Calculated properties

According to ωB97X-D3(BJ), gaseous Mo(OMe) (name: methoxomolybdenum) has a Mo–O interatomic distance of 1.914 Å.